Simulation summary

cubic AlCo2Sc in Fm-3m, cubic by HSE06 (remark: doubtful: the run may have ended in a false, metastable or unconverged electronic or spin state) -> softest optical mode frequency at q = 0 (negative if unstable) 252.1 1/cm
tetragonal RuSrBa2O6 in I4/m, tetragonal by PBEsol (remark: not the ground state) -> softest optical mode frequency at q = 0 (negative if unstable) 23.46 1/cm